compound, symmetry, theory, calculated band gap [eV]
MgGaAlO4, Imma, r²SCAN, 4.75
YAgO2, R-3m, evGW0, 4.56
Y2ZnSe4, P63mc, HSE, 1.78
Au2TeCl6, C2/m, HSE, 2.61